Simulation summary

At the r2SCAN level, a neutral indium vacancy defect (Vac_{In}) (site 3 of 3) in In3AlO6 (R3) (40-atom simulation cell, with respect to the elemental phases) (remark: doubtful: it includes the strain energy of another functional's geometry) shows a defect formation energy of 8.5 eV. At the PET-OMat-S (machine-learned potential) level, the neutral arsenic self-interstitial (As_{i}) in Al2PAs (R3m) (52-atom simulation cell, with respect to the elemental phases) shows a defect formation energy of 3.2 eV. At the PBE+D3(BJ) level, a neutral Sn vacancy in GeSi3C3Sn (Pmm2) (32-atom cell, from the pure elements) (remark: doubtful: it includes the strain energy of another functional's geometry) shows a defect formation energy of 0.4 eV. At the PBEsol level, a neutral copper interstitial (Cu_{i}) in MoSi2C3 (P3m1) (24-atom simulation cell, with respect to the elemental phases) (remark: doubtful: it includes the strain energy of another functional's geometry) shows a defect formation energy of 2.8 eV. At the PBEsol level, a neutral nitrogen vacancy defect (Vac_{N}) (next to 4 Si) in GeSi5N8 (R-3m) (28-atom simulation cell, with respect to the elemental phases) shows a defect formation energy of 5.2 eV. At the PBEsol level, a neutral germanium-on-titanium antisite (Ge_{Ti}) in Mg2TiGeO6 (R3) (40-atom simulation cell, with respect to the elemental phases) shows a defect formation energy of 3.8 eV. At the r²SCAN+rVV10 level, a neutral indium-on-aluminum antisite (In_{Al}) (site 1 of 2) in In3Al2As5 (R3m) (40-atom simulation cell, with respect to the elemental phases) shows a defect formation energy of 0.4 eV. At the PET-OMat-S (machine-learned potential) level, a neutral Ga vacancy in calcite-type GaBO3 (R-3c) (40-atom cell, from the pure elements) shows a defect formation energy of 9.3 eV. According to PBE, a neutral hydrogen interstitial (H_{i}) in MgCd2STe2 (I-4m2) (30-atom simulation cell, with respect to the elemental phases) has a defect formation energy of 1.4 eV. At the PBEsol level, a neutral selenium-on-sulfur antisite (Se_{S}) (next to 1 Nb and 2 W) in a sheet of NbWS2Se2 (36-atom simulation cell, with respect to the elemental phases) shows a defect formation energy of 0.4 eV. According to PBE, a neutral tungsten vacancy defect (Vac_{W}) in HfW2Ti5C8 (C2/m) (32-atom simulation cell, with respect to the elemental phases) has a defect formation energy of 4.1 eV. At the LDA level, a neutral phosphorus-on-aluminum antisite (P_{Al}) (site 2 of 2) in GaAl4P5 (Imm2) (30-atom simulation cell, with respect to the elemental phases) (remark: doubtful: it includes the strain energy of another functional's geometry) shows a defect formation energy of 3.0 eV. According to MACE-MPA-0+D3(BJ) (machine-learned potential), a neutral Se-on-Te antisite in W2S2SeTe (P3m1) (24-atom cell, from the pure elements) has a defect formation energy of -1.0 eV. According to SevenNet-0 (machine-learned potential), a neutral sulfur vacancy defect (Vac_{S}) (site 1 of 3) in SnSSe (P3m1) (36-atom simulation cell, with respect to the elemental phases) (remark: doubtful: it includes the strain energy of another functional's geometry) has a defect formation energy of 1.1 eV. At the PBE+D4 level, a neutral Ga vacancy (site 2 of 3) in InGa3Te2S2 (P3m1) (32-atom cell, from the pure elements) (remark: doubtful: it includes the strain energy of another functional's geometry) shows a defect formation energy of 2.2 eV. At the PBE+D3(BJ) level, a neutral sulfur vacancy defect (Vac_{S}) (site 2 of 3) in HfZrS3Te (P3m1) (24-atom simulation cell, with respect to the elemental phases) shows a defect formation energy of 4.0 eV.